DFT results

HfIrRuZr [F-43m] was studied in r2SCAN meta-GGA, where its volume equals 17.4 Å^3/atom.

Within r2SCAN meta-GGA, copper oxoselenite [P213] is found to have a volume of 12.7 Å^3/atom.

Within r2SCAN meta-GGA, Pd2Sr3 [R-3] is found to have a volume of 31.1 Å^3/atom.

Within r²SCAN+rVV10, Sr2ZnBiSb [Cmc21] is found to have a volume of 32.6 Å^3/atom.

Within r²SCAN+rVV10, Cs3I6KNa2 [C2/m] is found to have a volume of 45.2 Å^3/atom.

Within r2SCAN meta-GGA, Mo2Ti3Zr [P4/mmm] is found to have a volume of 17.3 Å^3/atom.

Within r2SCAN meta-GGA, Fe2KLiP2 [P4mm] is found to have a volume of 19.0 Å^3/atom.

Mg2Au8Zn [Immm] was studied in r2SCAN meta-GGA, where its volume equals 17.5 Å^3/atom.

Within r2SCAN meta-GGA, AgLaO7Ta2 [I-4m2] is found to have a volume of 14.8 Å^3/atom.

CrF6In2K [Pnnm] was studied in r²SCAN+U, where its volume equals 17.7 Å^3/atom.

C16H24N6O6S2 [P-1] was studied in r²SCAN+rVV10, where its volume equals 9.2 Å^3/atom.

Within r2SCAN meta-GGA, AsNb10Sn3Ta2 [Pmmm] is found to have a volume of 18.2 Å^3/atom.

Within r2SCAN meta-GGA, Ta3W [R-3m] is found to have a volume of 17.4 Å^3/atom.

Within r2SCAN meta-GGA, Ba6InNi2 [Immm] is found to have a volume of 40.7 Å^3/atom.

Cu7Pd5 [C2/m] was studied in r2SCAN meta-GGA, where its volume equals 13.0 Å^3/atom.

Within r2SCAN meta-GGA, AsZr3 [P42/n] is found to have a volume of 20.8 Å^3/atom.